Simulation summary

Crystal  Case  Theory  Remark  Quadrupole coupling C_Q of ¹⁷O [MHz]
amorphous InGaZnO4 of low density (5.53 g/cm³)  O atom (bonded to 1 In, 1 Ga and 1 Zn at 1.83 to 2.12 Å), defect-free, quenched sample 8  r2SCAN with semicore states  such values missed their lab check; a learned potential made the glass  5.66